First-principles data

| Crystal | Symmetry | Case | Functional | Quadrupole splitting (Ir) [mm/s] | Field gradient Vzz (Ir) [×10²¹ V/m²] | Field gradient's asymmetry (Ir) |
|---|---|---|---|---|---|---|
| Rb3NaIr2O8 | C2/m | Ir-193 Mossbauer data | r2SCAN | -1.95 | -11.8 | 0.66 |